Computed values

Compound & Symmetry & System & Functional & Calculated bandgap energy [eV] \\
\hline
ordered FeCoSi0.75Ge0.25 & Pm & - & PBEsol & 0.0 \\
Ca4 F5 H3 & Pm & - & DD-RSH-CAM & 7.7 \\
Ca3ZrPd4 & P4/mmm & (110) surface, 9.6 Å film & HISS & 0.0 \\
Mg2Cd2S3Te & P3m1 & (11-20) surface, 4.2 Å film & sX-LDA & 3.1 \\